Calculated properties

| Compound | Symmetry | Case | Functional | Remark | Result |
|---|---|---|---|---|---|
| Zn6SeTe5 | Pmm2 | Cd_Zn center (site 1 of 4), 1 in 12 | vdW-DF-cx | doubtful: it includes the strain energy of another functional's geometry | substitutional energy -0.04 eV |
| calcite-type iron(III) borate | R-3c | B_i^{0} center, 40-atom cell | DFT-PBEsol | - | largest host-atom relaxation distance 1.058 Å |